Computed values

Crystal & Space group & Case & Functional & Remark & ΔE$_f$ [eV/atom] \\
\hline
PdRuGe$_2$ & P2$_1$ & - & PBE & doubtful: it includes the strain energy of another functional's geometry & -0.23 \\
BiNbTe4 & Imma & - & AM05 & doubtful: it includes the strain energy of another functional's geometry & -0.20 \\
SnMgCaPBr$_3$ & Pmmm & - & PBEsol & - & -1.14 \\
InYSi$_2$O$_7$ & C2 & - & MACE-MPA-0 (machine-learned potential) & - & -2.89 \\
ordered PbSe$_{0.25}$S$_{0.75}$ & Pm$\bar{3}$m & - & PBE & - & -0.53 \\
Pb$_3$Sn$_3$Ge$_6$Si$_8$ & Pm & - & PET-MAD-S 1.6 (machine-learned potential) & - & 0.21 \\
MnWAs & P4/nmm & - & MACE-MPA-0 (machine-learned potential) & - & 0.07 \\
GaAl2BP4 & Pm & - & PBEsol & doubtful: it includes the strain energy of another functional's geometry & -0.33 \\
titanium diantimonide & I4/mcm & - & PBEsol & - & -0.47 \\
B$_2$Te$_5$ & I4/m & - & PBEsol & - & 0.21 \\
Zr2Pt2Si3Ge & Pm & - & MACE-MPA-0 (machine-learned potential) & - & -0.64 \\
Ge3Sn2SiN8 & Pm & - & PBEsol+D3 & - & -0.28 \\
CuPt-ordered In$_{0.5}$Ga$_{0.5}$P & R3m & - & PBE & doubtful: it includes the strain energy of another functional's geometry & -0.29 \\
Ti$_2$Ni$_3$MnO$_8$ & R$\bar{3}$m & - & PBEsol & - & -1.82 \\
BiSbTe$_3$ & P2/m & - & r2SCAN+rVV10 & doubtful: it includes the strain energy of another functional's geometry & -0.19 \\
rhodium ditelluride & Pnnm & - & PET-OMAD-S (machine-learned potential) & - & -0.39 \\
NbSeTe & P$\bar{3}$m1 & - & rev-vdW-DF2 & doubtful: it includes the strain energy of another functional's geometry & -0.63 \\
Pd$_2$CuRh$_3$ & P$\bar{6}$2m & - & revPBE & doubtful: it includes the strain energy of another functional's geometry & 0.11 \\
ZnMg$_2$O$_3$ & Immm & - & r2SCAN & - & -2.50 \\
Ba3Ti2NbO9 & P-3m1 & - & PBE & - & -3.03 \\
In$_2$CdSeS$_3$ & P1 & - & PBEsol & - & -0.57 \\
WMoTe2S2 & - & sheet & PBE & - & -0.49 \\
MoAs2 & C2/m & - & PET-MAD-S 1.6 (machine-learned potential) & - & -0.30 \\
TaTi$_2$ScO$_8$ & I$\bar{4}$ & - & PBE & - & -3.05 \\